Calculations on WGeO4 [P2/c] with PBE yield an E − E(Pnna) of 51.49 meV per atom.